Calculations on the rhombohedral Sr2NBr (10-11)/monoclinic ZrS3 (001) heterojunction with r2SCAN+rVV10 with HSE06 band edges yield a barrier height for holes going from Sr2NBr to ZrS3 of 0.599 eV and a barrier height for electrons going from ZrS3 to Sr2NBr of 1.51 eV.

Calculations on the AlAs0.625Sb0.375–AlAs0.375Sb0.625 heterointerface, strained to AlAs0.625Sb0.375 (001) with HSE06+SOC yield a barrier height for electrons going from AlAs0.625Sb0.375 to AlAs0.375Sb0.625 of 0.0558 eV, a barrier height for holes going from AlAs0.625Sb0.375 to AlAs0.375Sb0.625 of -0.255 eV, a theoretical band gap of AlAs0.625Sb0.375 of 1.56 eV and a theoretical band gap of AlAs0.375Sb0.625 of 1.36 eV.

With r2SCAN+rVV10 with HSE06 band edges, we obtain for the cubic SnTe (110)/tetragonal CuGaS2 (110) heterojunction a barrier height for holes going from SnTe to CuGaS2 of 1.12 eV and a barrier height for electrons going from CuGaS2 to SnTe of -0.805 eV.

With r2SCAN+rVV10, we obtain for tetragonal CdGeAs2 (101) on a TiO2 (110) (P42/mnm) substrate a separation work of 0.452 J/m2, a closest atomic contact across the interface of 2.34 Å and an interfacial dipole shift of -0.400 eV.

Calculations on the PbZr0.75Ti0.25O3–SrZr0.75Ti0.25O3 heterointerface, strained to PbZr0.75Ti0.25O3 (001) with a dielectric-dependent hybrid+SOC yield a barrier height for holes going from PbZr0.75Ti0.25O3 to SrZr0.75Ti0.25O3 of 1.06 eV, a theoretical band gap of PbZr0.75Ti0.25O3 of 3.23 eV and a theoretical band gap of SrZr0.75Ti0.25O3 of 4.68 eV.

Calculations on the 2D heterostructure HfNI/SnS with HSE06 with r2SCAN's spin-orbit shift yield a theoretical band gap of SnS of 2.13 eV and a theoretical band gap of HfNI of 1.37 eV.

Calculations on monolayer WSSe (S side down) on PtTe with r2SCAN+rVV10 with HSE06 band edges (remark: this method failed a lab check: a barrier's change between two contacts, against spectra) yield a barrier height ΦBn of 0.819 eV and a barrier height ΦBp of 1.11 eV.

With r2SCAN+rVV10, we obtain for rhombohedral Ni3Se2 (11-20) on a tetragonal ZnGeAs2 (101) substrate a closest atomic contact across the interface of 2.26 Å and an interfacial dipole shift of -0.316 eV.

Calculations on LiN3 (lithium nitride) in C2/m with r2SCAN+rVV10 yield a theoretical Eg^dir of 4.60 eV.

With r2SCAN+rVV10 with HSE06 band edges, we obtain for P212121 GeF2(100) on Pna21 ZnSiN2(010) a barrier height for holes going from GeF2 to ZnSiN2 of 0.179 eV and a barrier height for electrons going from ZnSiN2 to GeF2 of 0.442 eV.

Calculations on R-3c GaF3(01-12) on Pca21 ZrO2(100) with r2SCAN+rVV10 yield a separation work of 2.16 J/m2, a closest atomic contact across the interface of 1.89 Å and an interfacial dipole shift of 2.77 eV.

Calculations on face-centered cubic Pt (111) on an orthorhombic Ag3AsS4 (010) substrate with r2SCAN+rVV10 (remark: this method failed a lab check: work of separation) yield a separation work of 2.10 J/m2.

Calculations on Hf2ZnN (hafnium zinc nitride) in P63/mmc with DFT-PBEsol yield a net magnetization of 0.00 Bohr magnetons per atom.

With a dielectric-dependent hybrid+SOC, we obtain for β-AlGaO3/β-Al1.25Ga0.75O3 on β-Al0.5Ga1.5O3(−201) a barrier height for electrons going from β-AlGaO3 to β-Al1.25Ga0.75O3 of 0.200 eV, a theoretical band gap of β-AlGaO3 of 6.23 eV and a theoretical band gap of β-Al1.25Ga0.75O3 of 6.51 eV.

With r2SCAN+rVV10, we obtain for monoclinic Ga4GeO8 (20-1) on a hexagonal MgTe (10-10) substrate, lattice match 2 a separation work of 0.696 J/m2, a closest atomic contact across the interface of 1.96 Å and an interfacial dipole shift of 1.09 eV.

With DFT (r2SCAN), we obtain for the Ta0.6Al0.4O2.1/GaN heterojunction (remark: a learned potential made the glass) an insulator density of 5.59 g/cm3 and a gate dielectric optical permittivity ε_opt of 3.30.

With r2SCAN+rVV10 with HSE06 band edges, we obtain for a hexagonal LaGa2 (0001) contact to GaSe (0001) (P63/mmc), lattice match 2 (remark: this method failed a lab check: a barrier's change between two metals on one substrate) a barrier height ΦBn of 0.816 eV and a barrier height ΦBp of 0.977 eV.

With r2SCAN+rVV10, we obtain for body-centered cubic Li (100) on an orthorhombic ZrPtGe (001) substrate, lattice match 3 a separation work of 2.44 J/m2, a closest atomic contact across the interface of 2.45 Å and a work function of Li minus that of ZrPtGe of -1.67 eV.

Calculations on the cubic SrF2 (110)/tetragonal AgInS2 (110) heterojunction with r2SCAN+rVV10 with HSE06 band edges yield a barrier height for holes going from SrF2 to AgInS2 of -3.99 eV and a barrier height for electrons going from AgInS2 to SrF2 of 3.63 eV.

Calculations on P-3m1 CaCd2As2(10-11) on P-4m2 AlInP2(100) [zincblende (110)] with r2SCAN+rVV10 yield a separation work of 0.576 J/m2, a closest atomic contact across the interface of 2.49 Å and an interfacial dipole shift of -0.887 eV.

With r2SCAN+rVV10, we obtain for orthorhombic Fe3Al2Si4 (001) on a fcc Cu (110) substrate, lattice match 3 a separation work of 3.79 J/m2, a closest atomic contact across the interface of 2.29 Å and a work function of Fe3Al2Si4 minus that of Cu of 0.188 eV.

Calculations on Im-3m V(100) on Pnma SrZrO3(010) with r2SCAN+rVV10 (remark: this method failed a lab check: work of separation) yield a separation work of 2.64 J/m2.

With r2SCAN+rVV10 with HSE06 band edges, we obtain for the B3 AlSb (110)/rhombohedral Sr2NBr (10-14) heterojunction a barrier height for holes going from AlSb to Sr2NBr of 0.460 eV and a barrier height for electrons going from Sr2NBr to AlSb of -0.865 eV.

Calculations on Pna21 MgGeN2(100) on Pmn21 Cu2CdGeS4(110) with r2SCAN+rVV10 yield a separation work of 0.882 J/m2, a closest atomic contact across the interface of 1.68 Å and an interfacial dipole shift of 0.456 eV.

Calculations on P63mc CdSe(10-10) on R-3m LaCuO2(01-12) with r2SCAN+rVV10 with HSE06 band edges yield a barrier height for holes going from CdSe to LaCuO2 of 0.283 eV and a barrier height for electrons going from LaCuO2 to CdSe of -2.08 eV.

Calculations on trigonal Si3N4 (10-10) on a cubic SrTiO3 (110) substrate with r2SCAN+rVV10 yield a separation work of 3.17 J/m2, a closest atomic contact across the interface of 1.65 Å and an interfacial dipole shift of 3.19 eV.

With r2SCAN+rVV10, we obtain for orthorhombic YAlO3 (001) on a trigonal SiO2 (10-10) substrate a closest atomic contact across the interface of 1.61 Å.

Calculations on the corundum-type Mg4Nb2O9 (0001)/rhombohedral GeSb2Te4 (0001) heterojunction with r2SCAN+rVV10 with HSE06 band edges yield a barrier height for holes going from Mg4Nb2O9 to GeSb2Te4 of -0.914 eV and a barrier height for electrons going from GeSb2Te4 to Mg4Nb2O9 of 4.10 eV.

Calculations on CuBaSF in P4/nmm with r2SCAN+rVV10 yield a net magnetization of 0.00 Bohr magnetons per atom.

Calculations on rhombohedral Bi4Se3 (0001) on a tetragonal CdSnAs2 (110) substrate with r2SCAN+rVV10 yield a closest atomic contact across the interface of 2.80 Å and an interfacial dipole shift of -0.336 eV.

With r2SCAN+rVV10 with HSE06 band edges, we obtain for a 3C-Ag (100) contact to tetragonal BaWO4 (001) (remark: this method failed a lab check: a barrier's change between two metals on one substrate) a barrier height ΦBn of 1.72 eV and a barrier height ΦBp of 4.50 eV.

Calculations on InAl2P3 (indium aluminum phosphide) in Imm2 with hybrid DFT (HSE06) yield a theoretical Eg^dir of 2.32 eV and a theoretical band gap with SOC of 2.19 eV.